Calculated properties

crystal; space group; system; method; remark; energy per atom referenced to the P3m1 atomic arrangement [meV/atom]
trigonal ordered WS1.5Se0.5; P-3m1, trigonal; -; PET-OMat-S+D3(BJ) (machine-learned potential); -; 1.518
hexagonal MoSSe; P-6m2, hexagonal; ordered, space group P-6m2, 30% unlike pairs; LDA; -; 1.010
GaInN2; Pmc21; Pm order with 67% unlike pairs; GFN1-xTB (tight binding); -; -38.26
orthorhombic ordered ZnSe0.5Te0.5; Pmn2_1, orthorhombic; ordered, space group Pm, 50% unlike pairs; PBE+U; doubtful: it includes the strain energy of another functional's geometry; -5.896